Computed values

| Crystal | Functional | Remark | Energy of O* [eV] |
|---|---|---|---|
| (111) surface of rhodium strained by −1% and held at 60 °C under a pressure of 100 Pa | Our DFT code (PBE) | counted from water less hydrogen | 0.69 |
| −0.6% strained Pt/Ir/Ru(0001) surface at a temperature of 300 °C and a pressure of 10000 Pa | RPBE | counted from water less hydrogen | 2.23 |
| (111) surface of platinum strained by +2% and held at 400 °C under a pressure of 100 Pa | RPBE | counted from water less hydrogen | 1.34 |
| Pt$_{3}$Ru/Rh(111) at 250 °C and 100 Pa | RPBE | counted from water less hydrogen | 1.10 |
| (0001) surface of osmium strained by +1.5% and held at 250 °C under a pressure of 10000 Pa | RPBE | counted from water less hydrogen | -0.16 |
| iridium on rhenium on ruthenium (0001) at a temperature of 150 °C and a pressure of 100 Pa | VASP (RPBE) | counted from water less hydrogen | 1.52 |
| −2% strained Pt/Pd/Au(111) surface at a temperature of 300 °C and a pressure of 100 Pa | Our DFT code (PBE) | counted from water less hydrogen | 0.79 |
| Pt on Rh(111) at 250 °C and 100 Pa with +1% applied strain | Our DFT code (PBE) | counted from water less hydrogen | 1.85 |
| Pt$_{3}$Ag/Pt(111) at 350 °C and 100 Pa | VASP (RPBE) | counted from water less hydrogen | 1.06 |
| Cu/Ru(0001), 80 °C, 100 Pa | VASP (RPBE) | counted from water less hydrogen | 0.77 |
| Cu on Ir(111) at 100 Pa and 250 °C | VASP (RPBE) | counted from water less hydrogen | 0.66 |
| Ru$_{3}$Os/Os(0001) at 50 °C and 1000 Pa | VASP (RPBE) | counted from water less hydrogen | -0.15 |
| (0001) surface of ruthenium strained by −1.5% and held at 140 °C under a pressure of 100 Pa | VASP (RPBE) | counted from water less hydrogen | -0.16 |
| Os3Cu/Os(0001), 400 °C, 100 Pa | VASP (RPBE) | counted from water less hydrogen | -0.51 |